Calculated properties

GFN1-xTB (tight binding) predicts that 4H-CSi ((10-10) biaxial strain, ε = +0.5%) has an energy relative to the unstrained cell of 0.793 meV/atom and a mean in-plane stress, positive in tension of 2.243 GPa.

r2SCAN meta-GGA predicts that Mo3WO12 (space group P1) (-3% biaxial strain in the (001) plane) (remark: doubtful: two programs disagree under PBEsol) has a shortest distance from W to its first shell of neighbours of 1.728 Å and a longest distance from W to its first shell of neighbours of 2.358 Å.

HSE06 hybrid DFT predicts that orthorhombic LiMgO3Tl (space group Imm2) has a calculated band gap of 2.0 eV.

HSE06 hybrid DFT gives TiNbAl6 (space group P4/mmm) a bulk modulus of 125 GPa.

PET-OMAD-S (machine-learned potential) gives tetragonal Pt2SSe (space group P-4m2) (-1% [110] uniaxial strain) an energy relative to the unstrained cell of 0.114 meV/atom and a uniaxial stress, positive in tension of -0.217 GPa.

r2SCAN meta-GGA gives RbAcTe2 (space group P63/mmc) (on the lattice of CsAcTe2) (remark: without LO-TO splitting) a highest zone-center phonon of 132 cm-1.

optB86b-vdW predicts that cubic LiMgRh2 (space group Fm-3m) has a density of states within about 0.2 eV of the Fermi level of 1.093 states/eV per atom, a mean Fermi velocity of 3.689 10⁵ m/s, a shear modulus (Hill average) of 31.45 GPa, a Young's modulus (Hill average) of 86.32 GPa, an elastic constant C11 of 127.8 GPa and an elastic constant C12 of 105.3 GPa.

DFT (PBEsol) predicts that CaIn2O4 (space group Cmcm) (+1% biaxial strain in the (100) plane) has a lowest optical phonon at the zone centre (negative if imaginary) of 51.09 cm⁻¹.

DFT-LDA predicts that CsKRbLaI6 (space group R3) (remark: doubtful: it includes the strain energy of another functional's geometry) has a formation energy of -1.8 eV/atom.

HSE06 hybrid DFT predicts that hexagonal CdLaMg2P3 (space group P63/mmc) has an electron effective mass of 0.48 m_e.

DFT-LDA gives trigonal Ga2S3TeTl2 (space group P3m1) a shear modulus (Hill average) of 16.39 GPa, a Young's modulus (Hill average) of 42.08 GPa, an elastic constant C11 of 76.39 GPa, an elastic constant C12 of 23.02 GPa, an elastic constant C13 of 15.36 GPa and an elastic constant C33 of 44.45 GPa.

GFN1-xTB (tight binding) gives zincblende AlP (space group F-43m) a volume of 22 Å³/atom.